Compound  Space group  Case  Theory  Remark  Substitution energy [eV]
Cd$_3$HgSe$_4$  Pmn2$_1$, no. 31  substitutional arsenic impurity at the selenium site (site 1 of 3), 1 in every 16 substituted  r2SCAN+D3(BJ)  doubtful: it includes the strain energy of another functional's geometry  2.1
Ruddlesden-Popper Ba$_2$ZrO$_4$  -  substitutional calcium impurity at the zirconium site, 1 in every 5 substituted  r2SCAN meta-GGA  -  7.3